First-principles data

tetragonal NiRhAs [P4/nmm]
functional: r²SCAN
volume-specific absorption cross-section σ$_{abs}$/V of a small sphere in H₂O (400–700 nm): 12 μm²/μm³
volume-specific absorption cross-section σ$_{abs}$/V of a small sphere in H₂O (700–1350 nm): 3.9 μm²/μm³

Zr2Rh3Si [R-3m]
functional: r²SCAN
volume-specific absorption cross-section σ$_{abs}$/V of a small sphere in H₂O (400–700 nm): 13 μm²/μm³
volume-specific absorption cross-section σ$_{abs}$/V of a small sphere in H₂O (700–1350 nm): 3.6 μm²/μm³

orthorhombic Hf₂ZnB₂ (hafnium zinc boride) [Cmmm, no. 65]
functional: r²SCAN
volume-specific absorption cross-section σ$_{abs}$/V of a small sphere in H₂O (400–700 nm): 12 μm²/μm³
volume-specific absorption cross-section σ$_{abs}$/V of a small sphere in H₂O (700–1350 nm): 5.7 μm²/μm³

rhombohedral MgRh$_{4}$Zn$_{2}$Sn [R$\bar{3}$m]
functional: r²SCAN
volume-specific absorption cross-section σ$_{abs}$/V of a small sphere in H₂O (400–700 nm): 19 μm²/μm³
volume-specific absorption cross-section σ$_{abs}$/V of a small sphere in H₂O (700–1350 nm): 7.1 μm²/μm³

cubic ZrTiMoPd [F$\bar{4}$3m]
functional: r²SCAN
volume-specific absorption cross-section σ$_{abs}$/V of a small sphere in H₂O (400–700 nm): 10 μm²/μm³
volume-specific absorption cross-section σ$_{abs}$/V of a small sphere in H₂O (700–1350 nm): 3.2 μm²/μm³

tetragonal Mg$_{2}$Rh$_{4}$GaSi [P4/mmm]
functional: r²SCAN
volume-specific absorption cross-section σ$_{abs}$/V of a small sphere in H₂O (400–700 nm): 18 μm²/μm³
volume-specific absorption cross-section σ$_{abs}$/V of a small sphere in H₂O (700–1350 nm): 5.9 μm²/μm³

Zr2CuGe4 [Cmcm]
functional: r²SCAN
volume-specific absorption cross-section σ$_{abs}$/V of a small sphere in H₂O (400–700 nm): 11 μm²/μm³
volume-specific absorption cross-section σ$_{abs}$/V of a small sphere in H₂O (700–1350 nm): 4.0 μm²/μm³

La8InGa2 [Immm]
functional: r²SCAN
volume-specific absorption cross-section σ$_{abs}$/V of a small sphere in H₂O (400–700 nm): 15 μm²/μm³
volume-specific absorption cross-section σ$_{abs}$/V of a small sphere in H₂O (700–1350 nm): 3.8 μm²/μm³